Simulation summary

According to RPBE, S substituting for Co at the Σ9 (221)[1-10] symmetric tilt grain boundary of fluorite CoSi2 (0.79 solute atoms per nm²) (remark: not checked against measurements; the solute's site lies off the boundary plane) has a segregation energy from the same sort of site in bulk CoSi2 (negative if bound) at the most stable site of 0.07 eV.